{"formula": "La₂GeO₇C", "sg": "P-1, no. 2", "xc": "r²SCAN", "occupation n_5d per La atom": 1.1, "centroid of the occupied La 5d PDOS (E_VBM = 0) [eV]": -3.01, "occupation n_4f per La atom": 0.2, "centroid of the occupied La 4f PDOS (E_VBM = 0) [eV]": -1.95, "occupation n_4s per Ge atom": 0.5, "centroid of the occupied Ge 4s PDOS (E_VBM = 0) [eV]": -6.58}
{"formula": "C6H4Cl2N2Ni", "sg": "Pnma", "xc": "r2SCAN+rVV10", "occupation n_3d per Ni atom": 8.3, "centroid of the occupied Ni 3d PDOS (E_VBM = 0) [eV]": -1.71, "occupation n_2p per C atom": 2.6, "centroid of the occupied C 2p PDOS (E_VBM = 0) [eV]": -5.20, "occupation n_2p per N atom": 3.4, "centroid of the occupied N 2p PDOS (E_VBM = 0) [eV]": -3.79}
{"formula": "ZnNiY₂Si₂", "sg": "Pmm2, no. 25", "xc": "r²SCAN", "occupation n_3p per Si atom": 3.4, "occupied Si 3p band centre relative to E_F [eV]": -2.59}
{"formula": "C₁₅H₁₅NO₄", "sg": "P-1, no. 2", "xc": "r2SCAN+rVV10", "occupation n_2p per C atom": 2.7, "centroid of the occupied C 2p PDOS (E_VBM = 0) [eV]": -5.23, "occupation n_1s per H atom": 0.6, "centroid of the occupied H 1s PDOS (E_VBM = 0) [eV]": -5.95, "occupation n_2p per O atom": 4.6, "centroid of the occupied O 2p PDOS (E_VBM = 0) [eV]": -4.56}
{"formula": "Hg4Se3S", "sg": "Pmn21", "xc": "r2SCAN+rVV10", "occupation n_5d per Hg atom": 10, "occupied Hg 5d band centre relative to E_F [eV]": -6.67, "occupation n_4p per Se atom": 5.0, "occupied Se 4p band centre relative to E_F [eV]": -2.58, "occupation n_3p per S atom": 5.0, "occupied S 3p band centre relative to E_F [eV]": -3.01}
{"formula": "CaSr₉Ba₂", "sg": "P4/mmm, no. 123", "xc": "r²SCAN", "occupation n_5p per Ba atom": 6.0, "occupied Ba 5p band centre relative to E_F [eV]": -14.76}
{"formula": "GaV₃C₂", "sg": "P6₃/mmc, no. 194", "xc": "r²SCAN", "occupation n_2p per C atom": 3.3, "occupied C 2p band centre relative to E_F [eV]": -4.81}
{"formula": "TaPd2", "sg": "Immm", "xc": "r²SCAN", "occupation n_5d per Ta atom": 3.8, "occupied Ta 5d band centre relative to E_F [eV]": -2.74, "occupation n_4d per Pd atom": 9.2, "occupied Pd 4d band centre relative to E_F [eV]": -3.61}
{"formula": "TiZrHf₂N₄", "sg": "P2/m, no. 10", "xc": "r²SCAN", "occupation n_2p per N atom": 4.2, "occupied N 2p band centre relative to E_F [eV]": -5.61}
{"formula": "NiLa₂B₁₀", "sg": "Pbam, no. 55", "xc": "r²SCAN", "occupation n_5d per La atom": 1.8, "occupied La 5d band centre relative to E_F [eV]": -4.14, "occupation n_4f per La atom": 0.2, "occupied La 4f band centre relative to E_F [eV]": -2.46, "occupation n_3d per Ni atom": 8.6, "occupied Ni 3d band centre relative to E_F [eV]": -2.84}
{"formula": "ytterbium orthochromite (YbCrO₃)", "sg": "Pnma, no. 62", "xc": "r2SCAN+U", "occupation n_2p per O atom": 5.0, "centroid of the occupied O 2p PDOS (E_VBM = 0) [eV]": -3.37}
{"formula": "PtCoY₂", "sg": "Pmc2₁, no. 26", "xc": "r²SCAN", "occupation n_4d per Y atom": 2.0, "occupied Y 4d band centre relative to E_F [eV]": -2.20, "occupation n_3d per Co atom": 7.8, "occupied Co 3d band centre relative to E_F [eV]": -2.04, "occupation n_5d per Pt atom": 9.0, "occupied Pt 5d band centre relative to E_F [eV]": -3.78}